Computed values

With r2SCAN+rVV10, we obtain for Mo8AlCdGe2C4 (space group Imm2) (remark: doubtful: it includes the strain energy of another functional's geometry) a mixing enthalpy with respect to P-6m2 Mo4AlGeC2 and P-6m2 Mo4CdGeC2 of 5.611 meV/atom.